Simulation summary

otherwise clean Si(001)-2×1, with its top layer of Ge, reaction BCl* → B* + Cl* (decomposition of an adsorbed fragment; the group's Cl moves to a surface Ge atom that is two bonds from its site) bridging the two atoms of one dimer (Ge and Ge), 2.36 nm² cell by transition-state theory on r2SCAN+rVV10 (remark: this method missed its lab check on barriers; a state with two lone dangling bonds may have a lower, spin-polarized form; the reference surface isn't in its lowest form) => barrier-crossing rate constant at 400 °C expressed as log10(k/s⁻¹) 1.5, barrier-crossing rate constant at 600 °C expressed as log10(k/s⁻¹) 3.9, barrier-crossing rate constant at 800 °C expressed as log10(k/s⁻¹) 5.5, barrier-crossing rate constant at 1000 °C expressed as log10(k/s⁻¹) 6.5
α-cristobalite SiO2(101) slab with 4.9 single Si–OH groups per square nanometer of surface, reaction Ta-O-H* + TiCl4 → Ta-O-TiCl3* + HCl (next cycle's ligand exchange; following O-H* + TaCl5 → O-TaCl4* + HCl and then O-TaCl4* + H2O → O-TaCl3(OH)* + HCl and then O-TaCl3(OH)* + H2O → O-TaCl2(OH)2* + HCl and then O-TaCl2(OH)2* + H2O → O-TaCl(OH)3* + HCl and then O-TaCl(OH)3* + H2O → O-Ta(OH)4* + HCl; the grafted Ta is bonded to one O and one OH of the surface), slab area 1.63 nm² per cell by transition-state theory on r2SCAN+rVV10 (remark: this method missed its lab check on barriers) => base-10 log of the elementary-step rate constant, in s⁻¹, from the adsorbed initial state at 100 °C 2.6, base-10 log of the elementary-step rate constant, in s⁻¹, from the adsorbed initial state at 200 °C 4.8, base-10 log of the elementary-step rate constant, in s⁻¹, from the adsorbed initial state at 300 °C 6.3, base-10 log of the elementary-step rate constant, in s⁻¹, from the adsorbed initial state at 400 °C 7.3
otherwise H-covered Ge(001)-2×1, reaction SiCl3* + H* → SiCl2* + HCl(g) (elimination from an adsorbed fragment; the group's Cl leaves with the other site's H, and its Si atom bonds to that site) at neighbouring atoms of two dimers in one row (Ge-SiCl3 and Ge-H), 2.56 nm² cell by transition-state theory on r2SCAN+rVV10 (remark: not checked against measurements) => decadic logarithm of the kinetic constant for passing over the barrier, k in s⁻¹, at 300 °C -10.5, decadic logarithm of the kinetic constant for passing over the barrier, k in s⁻¹, at 400 °C -6.9, decadic logarithm of the kinetic constant for passing over the barrier, k in s⁻¹, at 500 °C -4.2
Si3N4(0001) (β phase) covered by NH2 at 6.0 per nm² and NH at 6.0 per nm², etch step (*N)2(*NH)SiF + HF(g) + iPrOH(g) → (*N)2SiF2···*NH2 + CH3(CH(CH3)(OH))(g) (HF adding across the Si-N back bond (to *NH), with iPrOH as the proton's relay), 1.50 nm^2 surface supercell by transition-state theory on RPBE//r2SCAN+rVV10 (remark: r2SCAN+rVV10 missed its lab check on barriers) => log10 of the kinetic constant in s⁻¹ for the adsorbed molecule passing over the barrier at 25 °C -10.6, log10 of the kinetic constant in s⁻¹ for the adsorbed molecule passing over the barrier at 250 °C -0.7, log10 of the kinetic constant in s⁻¹ for the adsorbed molecule passing over the barrier at 600 °C 4.6
H-terminated Si(111) (one H per surface Si atom), etch step (*Si)GeF3 → *SiF + GeF2(g) (GeF2 leaving), supercell cross-section 1.15 nm² by transition-state theory on HSE06-D3(BJ)//r2SCAN+rVV10 (remark: r2SCAN+rVV10 missed its lab check on barriers) => lg(k/s⁻¹) for surmounting the energy barrier at 25 °C -8.3, lg(k/s⁻¹) for surmounting the energy barrier at 250 °C 0.9, lg(k/s⁻¹) for surmounting the energy barrier at 600 °C 5.8